At the LAK on r²SCAN geometries level, a Ga atom (bonded to 4 O; 2.99 Å from the defect) at interstitial H (charge -1; as H on metal; nearest metals Ga at 1.6 Å, Ga at 1.8 Å, Ga at 2.8 Å, Ga at 2.9 Å and Ga at 3.0 Å) in amorphous Ga2O3 (remark: such values missed their lab check; a learned potential made the glass; usually not the lowest form at this charge) shows a ⁷¹Ga NMR quadrupolar coupling parameter C_Q of 21.8 MHz.

According to PBEsol, a 5-atom In cluster on monolayer 1T-PtSe2 (unreacted with the surface) (remark: the same calculation in r2SCAN+rVV10 missed its lab check) has an energy of the non-flat (heaped or upright) geometry referenced to the flat-lying geometry of 0.40 eV.

According to optB88-vdW//rev-vdW-DF2, N2H4* → NH2NH* + H* on Cp-precovered Ir(211) (1.6 Cp/nm²) (slab area 1.82 × 10⁻¹⁴ cm² per cell) (remark: the same calculation in rev-vdW-DF2 missed its lab check on clean surfaces' barriers; the clean surface's cell may differ in width) has a TS energy shift, covered minus clean surface, gas-referenced of 0.33 eV.

At the optB88-vdW//rev-vdW-DF2 level, the splitting of adsorbed SiH4 into adsorbed SiH3 and one hydrogen adatom on the silicon-terminated (210) face of HfSi (axis lengths b < c < a) (remark: the same calculation in rev-vdW-DF2 missed its lab check) shows an energy barrier for the surface reaction from the adsorbed initial state of 0.22 eV and an E_TS − E(gas-phase reactant) of -0.92 eV.

At the r²SCAN+rVV10//rev-vdW-DF2 level, the SiH2I2* → SiHI2* + H* step on PtSi(011) with Si termination, axes b < a < c, and 5.1 F per nm² preadsorbed (slab area 1.58 × 10⁻¹⁴ cm² per cell) (remark: the same calculation in rev-vdW-DF2 missed its lab check on clean surfaces' barriers) shows an E_TS − E(separately adsorbed products) of 0.56 eV.

At the ωB97M-V/SMD//B3LYP-D4 with no outer waters level, the aqueous conversion of [In(C4H4O6)(OH)(H2O)4] (octahedral, singlet, ligand bound by 1 carboxyl O, protonated at alcohol O ×2) to [In(C4H4O6)(OH)(H2O)3] (octahedral, singlet, ligand bound by 1 alcohol OH and 1 carboxyl O, protonated at alcohol O and coordinated alcohol O) (balanced by liquid water; ligand, in any protonation state: L-tartrate) (remark: not checked against measurements) shows a standard free energy change ΔG° at 25 °C of 7.3 kJ mol⁻¹.

At the PBEsol on r²SCAN+rVV10 geometries level, a free-standing (101) slab of polar orthorhombic (Pca21) ZrO2 with 12 cation layers (polar axis [001], adsorbed species: OH⁻ (positive face) and H⁺ (negative face), 1 each per 37 Å²) (remark: not checked against measurements; rough, as the bare film leaves this phase) shows a H2O adsorption energy per pair of charges placed on the faces, relative to the clean slab (negative if exothermic) of -1.862 eV.

At the DD-r²SCAN level, Hf at the Y position adjacent to an O interstitial in cubic yttrium oxide [Ia-3, No. 206] (most stable configuration of each charge state) (remark: the supercell may bias an open shell's anisotropy; unreliable, as a carrier is only weakly bound; not checked against measurements) shows a min eig(P_ij), elastic dipole tensor, q = -2, E_F − E_VBM = 0 (positive for expansion) of 0.8 eV, a P_2 (principal elastic dipole components ordered P_1 ≤ P_2 ≤ P_3, positive = expansive), q = -2, E_F = E_VBM of 4.5 eV and a maximum eigenvalue of the elastic dipole tensor P_ij for q = -2 and E_F = E_VBM (positive = expansive) of 5.1 eV.

According to PBEsol, the band of the Hf-F stretch of F bonded to Hf and Mo (mixed with the Hf-F stretch of F bonded to two Hf; the 3rd highest in wavenumber of 3 such; one mode per cell) at the reacting site after the step MoF6 → MoF5* + F* on bare monoclinic HfO2(-111) (1.3 nm² cell) (remark: such values missed their lab check in r2SCAN+rVV10; other bonds also changed, which the equation doesn't show; the product may have lower forms; less sure, as it couples to atoms that were held) has a harmonic vibrational wavenumber ν̃ of 418 cm-1.

At the transition-state theory on HSE06-D3(BJ)//r²SCAN+rVV10 with a CCSD(T) cluster correction level, the etch step (*N)2(*NH)SiH + HF(g) + H2O(g) → (*N)2SiHF···*NH2 + H2O(g) (HF adding across the Si-N back bond (to *NH), with H2O as the proton's relay) on β-Si3N4(0001) with 6.0 × 10¹⁴ NH2/cm² and 6.0 × 10¹⁴ NH/cm² (simulation box with 1.50 nm² in-plane area) (remark: r2SCAN+rVV10 missed its lab check on barriers) shows a log10 of the rate constant in s⁻¹ for reaction from the adsorbed state at 25 °C of -9.5, a log10 of the rate constant in s⁻¹ for reaction from the adsorbed state at 250 °C of -0.2 and a log10 of the rate constant in s⁻¹ for reaction from the adsorbed state at 600 °C of 4.8.

According to HSE06, oxygen interstitial near the heterointerface of an amorphous HfO2 film on amorphous SiO2 (distance to interface 1 = 4.0 Å, in a-SiO2, CN(O) = 2 at q = +2, CN(Hf) = 3 at q = -2, E_F - E_VBM(a-HfO2) = 0, μ referenced to O2 molecules) (remark: one site in one model; the defect moves or rebonds away from this site; not checked against measurements) has a formation energy, charge state 0 of 1.47 eV.

According to rev-vdW-DF2, solid C10H14GeN2 (SMILES CC(C)(C)[N]1[Ge][NH]c2ccccc21) (molecular crystal in the P-1 structure, primitive cell of 16 formula units) (remark: this method missed its lab check on differences between like compounds; this functional's sublimation energies depend on the pseudopotentials) has a sublimation energy excluding zero-point and thermal contributions of 99.0 kJ mol⁻¹, a Δ_subH at 298 K (approximated by static Δ_subE − 2RT) of 94.0 kJ mol⁻¹, a crystal dissociation energy into unrelaxed monomers of 99.9 kJ mol⁻¹ and a ΔE_relax (isolated molecule, crystal geometry → optimized geometry) of -0.9 kJ mol⁻¹.

At the r²SCAN level, a Ga atom (neighbours O at 1.84, 1.86 and 1.89 Å; H at 1.56 Å; nearest metal Zn at 2.77 Å; 1.56 Å from the defect) at an O vacancy with one H 3.8 Å away (charge -1; as H on metal; the missing O was bonded to 2 Ga and 1 Zn; the metals nearest to the vacant site are Zn at 1.7 Å, Ga at 1.8 Å, Zn at 2.1 Å, Zn at 2.4 Å and Zn at 2.8 Å) in non-crystalline Ga-Zn oxide of metal composition Ga:Zn = 1:2 (remark: not checked against measurements; a learned potential made the glass; metals trap two of the electrons, and in HSE06 such forms are almost never as stable as charge +1; without the cell's charged background, about 0.2 eV higher per unit of positive charge; with the core hole its sign may differ) shows a Ga 1s BE shift (initial state only) vs. mean Ga BE of the defect-free film of -0.20 eV and an initial-state gallium 1s core-electron binding energy minus that of the same atom without the defect of -0.10 eV.

At the HSE06 on r²SCAN geometries level, 3C-SiC:Mn (F-43m, [Mn] = 1.5×10²¹ cm⁻³, 3.12% of C sites) (periodic array of neutral dopants, undoped r2SCAN lattice, site symmetry m, no SOC) (remark: not checked against measurements; another form is close in energy, and other methods may prefer it) shows a mean energy of the majority-spin Mn d level in the conduction band relative to the VBM of 4.32 eV, a lower band edge of the majority-channel Mn d resonance in the conduction band with respect to the VBM of 4.11 eV, an E_top − E_VBM of the majority-spin Mn d resonance in the conduction band of 4.43 eV, an occupancy of the majority-spin Mn d-like state in the CB of 0.0 % and a Mn site-projected fraction of the majority-channel Mn d-like CB states of 32 %.

At the r²SCAN with HSE06 band edges level, Pd at the C position in Si2CN4 (silicon carbodiimide nitride) [Aea2, No. 41] (remark: less sure for a partly filled d or f shell; the host's gap may be too narrow) shows a (0/1+) donor level above the valence band of 1.42 eV, a (0/1+) donor level below the conduction band of 4.35 eV, a (1-/0) acceptor level above the valence band of 2.70 eV, a (1-/0) acceptor level below the conduction band of 3.07 eV, a (2-/1-) double acceptor level above the valence band of 3.55 eV and a (2-/1-) double acceptor level below the conduction band of 2.22 eV.

At the HSE06 on r²SCAN geometries level, a Ga atom (bonded to 4 O; 2.31 Å from the defect) at interstitial H (charge -1; as H on metal; nearest metals In at 1.9 Å, In at 2.1 Å, Ga at 2.3 Å, Ga at 2.6 Å and In at 2.8 Å) in non-crystalline In–Ga–Zn oxide with [In]:[Ga]:[Zn] = 10:1:1 (remark: such values missed their lab check; a learned potential made the glass; usually not the lowest form at this charge) shows a ⁷¹Ga NMR quadrupolar coupling parameter C_Q of 14.9 MHz.

At the r²SCAN on HSE06 geometries level, Au at the Si position in zinc-blende SiGe (an ordered alloy, charge +1, spin 1, about C1 symmetry, nucleus: Ge with 3 Si at 2.39 to 2.40 Å and 1 Au at 2.50 Å, 2.5 Å from the atom with the most spin) (remark: the ground state is unsure) shows a net unpaired spin inside the atomic Voronoi polyhedron of 0.236 electrons.

According to HSE06, Ar_{i} diffusion in cubic boron nitride (path: the lowest for long-range travel, charge 0) (remark: a rival form or path lies close; not checked against measurements) has a lowest eigenvalue of the saddle-point elastic dipole tensor relative to the orientation-averaged ground state (positive for lattice expansion) of -27.5 eV, a middle eigenvalue of ΔP = P_saddle − ⟨P_ground state⟩, with ⟨ ⟩ the average over orientations (positive for lattice expansion) of -4.3 eV and a largest principal value of the saddle-point elastic dipole tensor relative to the orientationally averaged ground-state dipole tensor (positive for lattice expansion) of 37.9 eV.

According to HSE06, a Ga vacancy near the interface of Si3N4 on the polar faces of Al0.25Ga0.75N (5.8 Å into the Al0.25Ga0.75N from interface 1, the metal face, (0001), of Al0.25Ga0.75N against Si3N4, at a site bonded to 4 N) (remark: one site in one model; the defect moves or rebonds away from this site; this method missed its lab check) has an isotropic hyperfine coupling constant A_iso of the 14N nucleus with the most spin density, charge state +4 of 30.9 MHz.

According to transition-state theory on r²SCAN+rVV10, the etch step (*Ge)SiH2Cl + HF(g) + H2O(g) → *GeH + H2O(g) + SiH2ClF(g) (HF breaking the last Si-Ge back bond, with H2O as the proton's relay) on Ge(111) with a single hydrogen atom chemisorbed on each first-layer germanium atom (simulation box with 1.25 nm² in-plane area) (remark: this method missed its lab check on barriers) has a log10 of the rate constant in s⁻¹ for reaction from the adsorbed state at 25 °C of -4.9, a log10 of the rate constant in s⁻¹ for reaction from the adsorbed state at 250 °C of 1.1 and a log10 of the rate constant in s⁻¹ for reaction from the adsorbed state at 600 °C of 4.2.

At the r²SCAN level, a Zn atom (bonded to 4 O; 2.12 Å from the defect) at an O vacancy (charge +2; the missing O was bonded to 4 Zn; nearest metals Zn at 1.9 Å, Zn at 1.9 Å, Zn at 2.1 Å, Zn at 2.3 Å and Zn at 3.4 Å) in non-crystalline In-Zn oxide of metal composition In:Zn = 1:5 (remark: not checked against measurements; a learned potential made the glass; includes a lasting rearrangement of the glass; without the cell's charged background, about 0.2 eV higher per unit of positive charge; with the core hole its sign may differ) shows a Zn 1s BE shift (initial state only) vs. mean Zn BE of the defect-free film of -0.04 eV and an initial-state zinc 1s core-electron binding energy minus that of the same atom without the defect of -0.19 eV.

According to r²SCAN on HSE06 geometries, Sb on La's site in hexagonal La2O3 [P-3m1] (charge +1, spin 1/2, about C3v symmetry, nucleus: La with 7 O at 2.40 to 2.75 Å, 5.65 Å from the atom with the most spin, mean of 3 alike) (remark: this charge is never the stable one; the isotropic part lacks core polarization) has an isotropic part of the ¹³⁹La hyperfine tensor of 13.0 MHz and an anisotropic HF constant b of ¹³⁹La (defined by A∥ = a + 2b) of 1.93 MHz.

At the HSE06 on r²SCAN geometries level, a Zn atom (neighbours O at 1.93, 1.99, 2.01 and 2.05 Å; nearest metal Zn at 3.16 Å; 2.34 Å from the defect) at interstitial H (charge +1; as a hydroxyl; nearest metals Zn at 2.3 Å, Ga at 2.6 Å, Ga at 2.6 Å, Zn at 2.6 Å and Zn at 2.7 Å) in amorphous Ga-Zn oxide (Ga:Zn = 1:1) (remark: such values missed their lab check; a learned potential made the glass; the sign means little, as η is near 1) shows a ⁶⁷Zn quadrupolar coupling constant C_Q of 12.2 MHz and an asymmetry η_Q of the quadrupole coupling tensor of 0.90.

According to r²SCAN on r²SCAN+rVV10 geometries, intact adsorbed SiCl2 on OH/H-terminated Si(100)-(2×1) (one of each per dimer, all OH on the same side of the dimer row) (adsorption density 0.85 nm⁻²) (remark: the surface is metastable, as it has a lower form; at best metastable, as a reacted form is lower) has a vacuum level with the adsorbate relative to that of the adsorbate-free surface of 0.59 eV.

At the ωB97M-V/C-PCM//B3LYP-D4 level, the aqueous Sn(OH)3-OSn(OH)3 + H3PO4 reaction (Sn–O cleavage, SnO2 cluster model) (4 extra explicit H2O, [etchant] = 1 M, incoming ligand coordinates to the metal first) (remark: this method missed its lab check; the change with temperature is unreliable; rough, as its top isn't a saddle; the metal has fewer neighbors than in many solids, so may react far more easily than its film; the metal may hold too few waters; ωB97M-V's barriers on metals are below measured ones; forms with a further bridge, which can be much lower, were left out) shows a log10 of the Eyring rate constant per bond (s⁻¹) at 80 °C and 1 M etchant of 4.8 and a log10 of the Eyring rate constant per bond (s⁻¹) at 160 °C and 1 M etchant of 6.4.

At the HSE06 level, the Ti_Si–H complex near the Si(001)/Si4O5N2 interface (3.1 Å from interface 1 on the Si side) (remark: one site in one model; not checked against measurements) shows a ΔE_rxn for passivation (ref. molecular H2, E_F at Si midgap, neg. = exothermic) of 0.13 eV.

According to HSE06 on r²SCAN geometries, an O atom (bonded to 2 In and 1 Zn; to 3 In and 1 Zn without the defect; 2.21 Å from the defect) at interstitial H (charge -1; as H on metal; nearest metals In at 1.8 Å, In at 2.2 Å, Zn at 2.8 Å, In at 3.2 Å and Ga at 3.4 Å) in non-crystalline In–Ga–Zn oxide with [In]:[Ga]:[Zn] = 3:2:1 (remark: such values missed their lab check; a learned potential made the glass; usually not the lowest form at this charge) has an oxygen-17 quadrupolar coupling C_Q of 5.63 MHz.

At the B3LYP-D4/C-PCM level, the second intermediate in the aqueous cleavage of the Si-Si bond of Si(OH)3-Si(GeH3)3 (a cluster model of SiGe) by HF2⁻ (3 further explicit waters, etchant at 1 mol/L, associative path; at this point: with the bond broken and a new group on the center) shows a Si-Si bond distance (bond to the leaving group) of 4.373 angstrom, a new-bond length d(Si–F) of 1.612 angstrom and an angle between the newly formed bond and the leaving-group bond of 132 deg.

At the r²SCAN level, an O atom (bonded to 1 In and 2 Zn; to 1 In and 3 Zn without the defect; 3.45 Å from the defect) at interstitial H (charge +1; as a hydroxyl; nearest metals Zn at 2.3 Å, In at 2.7 Å, Zn at 2.8 Å, In at 2.9 Å and Zn at 3.0 Å) in non-crystalline In-Zn oxide of metal composition In:Zn = 1:2 (remark: such values missed their lab check; a learned potential made the glass; includes a lasting rearrangement of the glass) shows an oxygen-17 quadrupolar coupling C_Q of 4.88 MHz and an asymmetry η_Q of the quadrupole coupling tensor of 0.69.

At the harmonic transition-state theory on optB88-vdW//rev-vdW-DF2 level, the reaction MoCp(CO)2(NO)* → MoCp(CO)(NO)* + CO* on Mo(110) precovered with 9.1 NH per nm² (1.75 nm² cell) (remark: the same calculation in rev-vdW-DF2 missed its lab check on clean surfaces' barriers; the layer has a lower arrangement that the search missed; the barrier may be too high, as the path starts above the reactants' lowest state; may be too fast, as any rise to the separated fragments isn't counted) shows a log10 of the forward rate constant in s⁻¹ at 200 °C of 0.0, a log10 of the forward rate constant in s⁻¹ at 300 °C of 2.4, a log10 of the forward rate constant in s⁻¹ at 400 °C of 4.1 and a log₁₀ of the reaction probability per gas-surface collision at 300 °C, without blocking by the layer of 0.0.

At the PBEsol + defect scattering theory level, O in an interstitial position adjacent to a Ca monovacancy in CaSi (calcium monosilicide) [Cmcm, No. 63] (in a hole beside the vacant site) (remark: not checked against measurements) shows an orientationally averaged specific residual resistivity (dilute limit) of 52.6 μΩ cm per at.%.

At the rev-vdW-DF2//r²SCAN+rVV10 level, the ligand transfer F* + BI3 → I* + BFI2, which hands I to a top Al atom (originally bonded to 3 O and 3 F) on surface-fluorinated α-Al2O3(0001), 15.3 F nm⁻² (periodic surface cell, 1.37 nm² in area) (remark: not checked against measurements) shows a reactant adsorption energy before reaction (negative means binding) of -0.35 eV and a ΔE_rxn (separated reactants → separated products, lowest-energy surface configuration found) of 1.11 eV.